Computed values

With DFT (PBEsol), we obtain for Pt4Au (R-3m) (remark: without LO-TO splitting) an ω_max(Γ) of 185 cm⁻¹.

Calculations on MgY2Rh (P4/mmm) with DFT (PBEsol) (remark: without LO-TO splitting) yield an ω_max(Γ) of 212 cm⁻¹.

With HSE06 hybrid DFT, we obtain for Ti2In (Cmcm) (-2.25% biaxial strain in the (001) plane, other dimensions held) a density of states N(E) averaged over approximately E_F ± 0.2 eV of 0.468 states/eV per atom, an E_strain of 18.68 meV/atom and a mean in-plane stress σ_∥ (positive = tensile) of -7.762 GPa.

In experiments on TaS (phase not stated), the density is 9.2 g/cm³. Calculations on TaS (tantalum monosulfide) (P-6m2) with r2SCAN meta-GGA yield a mass density of 11.50 g/cm³, a mean nearest-neighbour distance of 2.514 angstrom, a lattice parameter along the a axis of 3.269 angstrom, a unit cell dimension c of 3.322 angstrom and an average Ta-site bond length (6 nearest neighbors) of 2.514 angstrom.

Calculations on CaFeCoP2 (I-4m2) (lattice fixed to that of BaFeCoP2) with HSE06 hybrid DFT yield a density of states N(E) averaged over approximately E_F ± 0.2 eV of 0.286 states/eV per atom.

With r2SCAN meta-GGA, we obtain for AgBiOSe (P4/nmm) (-1.5% isotropic strain within the (110) plane) a calculated smallest direct gap of 0.951 eV.

Calculations on La2LuAlS6 (R3) with r2SCAN meta-GGA yield a calculated smallest direct gap of 2.729 eV.

Calculations on AuRhCuZn (F-43m) with DFT (PBEsol) yield a volume of 13.6 Å³/atom.